Calculations on YAlO<sub>3</sub> (yttrium orthoaluminate) [#167] with r2SCAN+D3(BJ)-ATM yield a ΔH<sub>f</sub> of -3.67 eV/atom. Experiment gives YAlO3 (perovskite, Pnma) a formation enthalpy of -1813.4 kJ/mol (298 K).

Calculations on InMoO<sub>4</sub> [#109] with r²SCAN yield a ΔH<sub>f</sub> of -1.91 eV/atom.

With MACE-MPA-0+D3(BJ) (machine-learned potential), we obtain for CdCaSrTeO<sub>6</sub> [#8] a ΔH<sub>f</sub> of -2.19 eV/atom.

Calculations on CaMg5Ge2O2 [Imm2] with HSE06 yield a ΔH<sub>f</sub> of -1.17 eV/atom.